Computed values

We ran transition-state theory on rev-vdW-DF2//r2SCAN+rVV10 (no better than guessing on published processes) on the initial uptake of HfCl4 after the inhibitor pyrrole (100 Pa; a layer with a one-molecule gap in each cell wherever it stays) on bare Cu(111) surface relative to amorphous HfO2 with 6.7 OH nm⁻² (p_precursor = 10 Pa) (remark: this method missed its lab check on sticking probabilities; first steps on ideal surfaces, not a film's selectivity; one patch of a glass that a learned potential made; the limits are for a further step that takes 1 s or no time; this approach missed its lab check on selectivity; uptake on Cu(111) is rough; uptake on HfO2 is rough) and found that its lower bound on the base-10 logarithm of the uptake rate on Cu(111) relative to HfO2 at 150 °C is -8.8 and its upper limit of log10 of the uptake rate on Cu(111) over that on HfO2 at 150 °C is 0.0.